DFT results

Br$_2$IIn (P-1, triclinic) by r2SCAN+rVV10 shifted to the HSE06 gap => refractive index at 589 nm in a direction 42° from the a axis 2.12, refractive index at 589 nm in a direction 57° from the a axis 2.21, refractive index at 589 nm for light polarized at 31° to b 2.22